Within r2SCAN on PBEsol geometries, randomly placed Nb atoms on Ni sites in NiSi [Pnma] (3.1 per 100 lattice sites, or 6% of the Ni sites) is found to have an approximate Ni share of the projected DOS at the Fermi level of 72 %, an approximate Si share of the projected DOS at the Fermi level of 17 % and an approximate Nb share of the projected DOS at the Fermi level of 12 %.
Within GGA-PBEsol, wurtzite GaN with Li on 2.08% of the cation sites and Ti on 4.17% of the cation sites (stress-free, one quasi-random Ga45Ti2LiN48 cell, lowest unconstrained path found for polarization reversal in 48 formula units) (remark: not checked against measurements) is found to have a polarization switching barrier of 104.5 meV per formula unit.